First-principles data

With DFT-r2SCAN, we obtain for BaMg2P2 (space group P-3m1) a net magnetic moment μ of 0.00 μB/atom.
With vdW-DF3-opt2, we obtain for scheelite-type CaZnF4 a net magnetic moment μ of 0.00 μB/atom.
With DFT-r2SCAN, we obtain for Po2TeO6 (space group P-3m1) a net magnetic moment μ of 0.00 μB/atom.
Calculations on ThBiAs (space group I4/mmm) with r2SCAN+rVV10 yield a net magnetic moment μ of 0.00 μB/atom.
Calculations on ZnBe2S3 (space group Pmn21) with DFT-r2SCAN yield a net magnetic moment μ of 0.00 μB/atom.
With DFT-r2SCAN, we obtain for TaAl (space group P4/mmm) a net magnetic moment μ of 0.00 μB/atom.
Calculations on Ba2CrO4F2 (space group C2) with r2SCAN+rVV10 yield a net magnetic moment μ of 0.00 μB/atom.
With DFT-r2SCAN, we obtain for YAgCr2O8 (space group I-4) a net magnetic moment μ of 0.00 μB/atom.